First-principles data

monoclinic LiN3Ti (C2/m)
functional: r²SCAN+D4
volume: 10 Å³/atom